Computed values

With r²SCAN, we obtain for a ZrGa2/GaN(000-1) Schottky junction an interface energy of 0.85 J/m².

Calculations on Re3B on AlN(10-10) with r²SCAN yield an interface energy of 3.17 J/m².